| Crystal | System | Functional | Remark | Relative energy vs. surface N [eV] |
|---|---|---|---|---|
| N absorbed interstitially just under the Sc-terminated ScSi(010) surface | axes c < a < b, the most weakly bound atom of an adsorbed layer of 5.2 N atoms/nm² (3 per cell), with the others left on the surface, most stable site 2.15 to 4.3 Å deep | r²SCAN+rVV10 on rescaled rev-vdW-DF2 geometries | the same calculation in rev-vdW-DF2 missed its lab check on pure metals | -0.16 |
| interstitial nitrogen just below the ruthenium (10-10) surface | 7 N* per cell, areal density 10.1 nm⁻², weakest-binding one moved to its minimum-energy site 2.15–4.3 Å under the surface, other N* staying adsorbed | BEEF-vdW on rescaled rev-vdW-DF2 geometries | the same calculation in rev-vdW-DF2 missed its lab check on pure metals; reference state: metastable, as a structure with two adatoms bonded lies lower | 1.56 |